HSEsol predicts that LiMg2AlSe4 in #82 has a magnetic moment of 0.00 μB per atom.